With DFT-r2SCAN, we obtain for an In atom (bonded to 5 O; 3.45 Å from the defect) at an O vacancy (charge +2; the missing O was bonded to 1 Ga and 3 Zn; nearest metals Zn at 2.1 Å, Zn at 2.6 Å, Zn at 2.7 Å, Ga at 2.9 Å and In at 3.5 Å) in InGaZnO4 in the amorphous state (remark: not checked against measurements; a learned potential made the glass; without the cell's charged background, about 0.2 eV higher per unit of positive charge; with the core hole its sign may differ) an initial-state In 1s binding-energy shift (relative to its element's mean in the defect-free film) of -0.02 eV and an initial-state In 1s binding-energy shift (relative to the same atom without the defect) of 0.13 eV.

With rev-vdW-DF2//r²SCAN+rVV10, we obtain for initially bare Al(111), after adsorbing 3.6 O per nm² (0.83 nm² cell) (remark: r2SCAN+rVV10 missed its lab check on level shifts) a work function of 4.21 eV and a change in work function from the unmodified surface of -0.03 eV.

With transition-state theory on optB88-vdW//r²SCAN+rVV10, we obtain for the reaction O-H* + HfCp(NMe2)3 → O-Hf(C5H5)(NMe2)2* + HNMe2 (HfCp(NMe2)3 = (cyclopentadienyl)tris(dimethylamido)hafnium) at a full inhibitor layer of pyrrole (bound by pyrrole + OH* → C4H4N* + H2O; 3.3 per nm²), less one molecule per cell, on amorphous HfO2 with 6.7 OH per nm² (1.19 nm² cell, gas at 10 Pa) (remark: not checked against measurements; a spectator ligand has slipped on or left its metal; an unconfirmed saddle; one patch of a glass that a learned potential made; the separated products may be too high; with estimated vibrations) a log10 of the net rate per site in s⁻¹, ignoring competing reactions (150 °C) of -7.7, a log10 of the net rate per site in s⁻¹, ignoring competing reactions (250 °C) of -4.7 and a log10 of the net rate per site in s⁻¹, ignoring competing reactions (350 °C) of -4.6.

With DFT-HSE06, we obtain for interstitial Mn in diamond cubic Si in Fd-3m (charge +1, spin 2, about C3v symmetry, nucleus: Si with 4 Si at 2.34 to 2.41 Å and 1 Mn at 2.47 Å, 2.47 Å from the atom with the most spin, mean of 3 alike) (remark: the isotropic part lacks core polarization) a principal ²⁹Si hyperfine value (smallest in size) of 4.22 MHz, a principal ²⁹Si hyperfine value (middle in size) of 4.84 MHz and a principal ²⁹Si hyperfine value (largest in size) of 7.81 MHz.

Calculations on N on Ga's site in wurtzite GaN in P63mc (charge +3, spin 1/2, about Cs symmetry, nucleus: Ga with 4 N at 1.93 to 1.95 Å, 1.95 Å from the atom with the most spin) with r²SCAN on HSE06 geometries (remark: the isotropic part lacks core polarization; in a test radical the isotropic part was over 25% off the all-electron value) yield an isotropic ⁶⁹Ga hyperfine coupling a of -102 MHz and an axial ⁶⁹Ga hyperfine coupling b (A∥ = a + 2b) of 3.40 MHz.

With LAK with a full core hole on r²SCAN geometries, we obtain for an O atom (neighbours Ga at 1.82 Å (which has 4 O), Ga at 1.91 Å (5 O), Ga at 1.93 Å (5 O); 2.64 Å from the defect) at an O vacancy (charge +2; the missing O was bonded to 3 Ga; nearest metals Ga at 2.6 Å, Ga at 2.8 Å, Ga at 2.8 Å, Ga at 3.0 Å and Ga at 3.2 Å) in Ga2O3 in the amorphous state (convolved with a 1 eV broadening function, energies calibrated on the observed peak of ZnO) (remark: not checked against measurements; a learned potential made the glass) a peak cross-section of the O K-edge absorption (1st of 3 peaks) of 1.54 Mb, a peak cross-section of the O K-edge absorption (2nd of 3 peaks) of 0.58 Mb and a peak cross-section of the O K-edge absorption (3rd of 3 peaks) of 0.60 Mb.

Calculations on surface decomposition of CH3N(CH2)CHCH(CH3)O* to CH3CH(O)CHN(CH2)CH2* + H* on the Si termination of NiSi2(111) with RPBE//rev-vdW-DF2 (remark: the barrier may be too low, as DFT didn't follow the whole path) yield an activation barrier from the adsorbed reactant of 0.94 eV.

With PBEsol (partly with r²SCAN force constants) + T-matrix and Boltzmann transport, we obtain for the Sr_Al defect in wurtzite AlN (defects of charge -1, no scattering by free electrons or holes, mean over crystal directions) (remark: the same calculation in r2SCAN missed its lab check on dopants that give free carriers; the defect's scattering is probably a little low) a threshold defect concentration (lowering the lattice thermal conductivity at 300 K by 10%) of 1.8e+18 cm⁻³ and a threshold defect concentration (lowering the lattice thermal conductivity at 300 K by 50%) of 4e+19 cm⁻³.

With r²SCAN+rVV10, we obtain for one CO molecule in amorphous SiC:H dielectric whose H atomic fraction is 42% (represented by Si40C44H60) (lowest-energy interstitial site of one cell, centre 2.08 Å from the nearest pristine host atom, shortest contact with the host C···H 2.01 Å, static configuration) (remark: the glass is a bond-switching model; for the intact gas, which may also react with the glass) a harmonic wavenumber of the guest with the glass held still (highest mode) of 2130 cm-1, a harmonic wavenumber of the guest with the glass held still (2nd highest mode) of 310 cm-1, a harmonic wavenumber of the guest with the glass held still (3rd highest mode) of 200 cm-1, a harmonic wavenumber of the guest with the glass held still (4th highest mode) of 160 cm-1, a harmonic wavenumber of the guest with the glass held still (5th highest mode) of 100 cm-1 and a harmonic wavenumber of the guest with the glass held still (6th highest mode) of 90 cm-1.

With scalar-relativistic Hartree-Fock, we obtain for the He + O system (two neutral atoms in free space) (lowest-energy state found, separate α and β spatial orbitals) (remark: unlike r2SCAN's) a net number of unpaired spins (1.2 Å apart) of 2.

With DFT-r2SCAN, we obtain for Mo-site Si at the symmetric tilt grain boundary with (112) boundary plane and [1-10] tilt axis in C11b MoSi2 (energetically preferred site, antisite coverage of one per 0.82 nm²) a shortest Si-Si distance from the antisite atom of 2.42 Å, a shortest Si-Mo distance from the antisite atom of 2.42 Å, a Bader charge of the Si antisite atom of 0.04 e and a Voronoi volume of the Si antisite atom of 15.5 Å³.

With r²SCAN-D4//ωB97X-D3(BJ), we obtain for the gas-phase dissociative ionization e⁻ + MnMe(CO)4 → MnMe(CO)3⁺ + CO + 2 e⁻ (remark: not checked against measurements; a ground state's spin is unsure) a thermochemical threshold energy at 0 K of 9.54 eV.

Calculations on the reaction HBr(g) → HBr(surface, split or whole) on initially bare m-ZrO2(-111) after adsorption of 5.3 HBr/nm² (1.33 nm² supercell) with (RPA+rSE)@PBEsol//r²SCAN+rVV10 (remark: not checked against measurements; a rebuilt layer, which a real surface needn't reach; rSE may overbind here) yield a mean reaction energy (from zero up to this coverage) of -1.62 eV.

Calculations on gaseous SnOF (name: fluorooxotin) with ωB97X-D3(BJ) yield a Hirshfeld charge on the Sn atom of 0.59 e, a Hirshfeld charge on the O atom of -0.27 e, a Hirshfeld charge on the F atom of -0.32 e, a Hirshfeld spin population on the Sn atom of 0.03, a Hirshfeld spin population on the O atom of 0.95 and a Hirshfeld spin population on the F atom of 0.02.

Calculations on Rh(acac) + H2O → RhH(acac)(OH) (oxidative addition, gas phase) (acac: acetylacetonate) with transition-state theory with Eckart tunneling on ωB97M-V//ωB97X-D3(BJ) (remark: this method missed its lab check on rates; a ground state's spin is unsure; needs a change of spin, so may be far slower; may be far slower at low pressure) yield a log10 of the reaction probability per collision (100 °C, singlet path, high-pressure limit) of -6.4, a log10 of the reaction probability per collision (200 °C, singlet path, high-pressure limit) of -6.1, a log10 of the reaction probability per collision (300 °C, singlet path, high-pressure limit) of -5.9 and a log10 of the reaction probability per collision (400 °C, singlet path, high-pressure limit) of -5.7.

Calculations on O2/Ru(10-11) with detailed balance with unit sticking on r²SCAN+rVV10//rev-vdW-DF2 (remark: the same calculation in rev-vdW-DF2 missed its lab check on binding energies; some starts fell apart, so it may be short-lived) yield a log10 of the desorption rate constant in s⁻¹ (200 °C) of -8.6, a log10 of the desorption rate constant in s⁻¹ (300 °C) of -4.3 and a log10 of the desorption rate constant in s⁻¹ (400 °C) of -1.3.